Simulation summary

- tetragonal MnRh<sub>2</sub>In<sub>4</sub> (space group P4/mmm): BLYP density of states within about 0.4 eV of the Fermi level 0.549 states/eV per atom, largest spin moment on one atom 3.183 μB
- AuCu3-type PuAl<sub>3</sub>, +1.5% equibiaxial strain in (001): r²SCAN+SOC density of states within about 0.4 eV of the Fermi level 0.947 states/eV per atom, largest spin moment on one atom 4.971 μB, largest orbital moment on one atom, in size 1.556 μB
- monoclinic cadmium silicon arsenide (space group Cm): DFT (r2SCAN) density of states within about 0.4 eV of the Fermi level 0.248 states/eV per atom
- TaPtTe5 (space group Cmcm), +1.5% biaxial strain in the (010) plane: rev-vdW-DF2 density of states within about 0.4 eV of the Fermi level 0.325 states/eV per atom, energy relative to the unstrained cell 5.682 meV/atom, mean in-plane stress, positive in tension 2.022 GPa
- monoclinic La<sub>4</sub>FeCuCo<sub>2</sub>Ge<sub>8</sub> (space group Cm), pressure: 7.5 GPa: r²SCAN+rVV10+SOC density of states within about 0.4 eV of the Fermi level 0.484 states/eV per atom
- orthorhombic BaPdRhGe<sub>2</sub> (space group F222), pressure: 1.5 GPa: DFT-LDA density of states within about 0.4 eV of the Fermi level 0.586 states/eV per atom
- trigonal Ti<sub>4</sub>ZrTe<sub>10</sub> (space group P-3m1): r²SCAN+rVV10 density of states within about 0.4 eV of the Fermi level 0.454 states/eV per atom
- orthorhombic GdY<sub>2</sub>Zn<sub>6</sub>Al<sub>6</sub> (space group Fmmm): DFT (PBEsol) density of states within about 0.4 eV of the Fermi level 0.351 states/eV per atom, spin polarisation near the Fermi level -23.05 %, shear modulus (Hill average) 55.12 GPa, Young's modulus (Hill average) 136.9 GPa, largest spin moment on one atom 7.001 μB, Poisson's ratio (Hill average) 0.242
- CoPt2Ni8 (space group C2/m): DFT (r2SCAN) density of states within about 0.4 eV of the Fermi level 1.067 states/eV per atom, spin polarisation near the Fermi level -70.28 %, largest spin moment on one atom 2.044 μB
- ZrB12 (space group Fm-3m), -1.2% biaxial strain in the (111) plane: DFT (PBEsol) density of states within about 0.4 eV of the Fermi level 0.099 states/eV per atom, energy relative to the unstrained cell 4.543 meV/atom, mean in-plane stress, positive in tension -8.085 GPa
- monoclinic CaPdGa (space group P2<sub>1</sub>/c): hybrid DFT (HSE06) density of states within about 0.4 eV of the Fermi level 0.309 states/eV per atom
- monoclinic BaCa<sub>2</sub>Ag<sub>3</sub>O<sub>6</sub> (space group C2/m): hybrid DFT (HSE06) density of states within about 0.4 eV of the Fermi level 0.126 states/eV per atom
- SbFeO3 (space group Pnma): DFT (r2SCAN) (remark: not the ground state) density of states within about 0.4 eV of the Fermi level 0.310 states/eV per atom, spin polarisation near the Fermi level -50.87 %, largest spin moment on one atom 4.084 μB
- TaW3S5Te3 (space group Pm): MS-B86bl density of states within about 0.4 eV of the Fermi level 0.357 states/eV per atom
- trigonal WVSTe<sub>3</sub> (space group P3m1), in the ferromagnetic phase: r²SCAN+rVV10 density of states within about 0.4 eV of the Fermi level 0.224 states/eV per atom, spin polarisation near the Fermi level 11.90 %, largest spin moment on one atom 1.158 μB
- monoclinic BaCaY<sub>2</sub>O<sub>8</sub> (space group Cm): DFT (r2SCAN) density of states within about 0.4 eV of the Fermi level 0.844 states/eV per atom